Computed values

According to r²SCAN, the neutral F self-interstitial in strontium molybdenum fluoride (SrMoF6) (space group No. 149) (24-site supercell) (remark: doubtful: two programs disagree under PBEsol) has a net μ_spin per cell of 5 μ_B.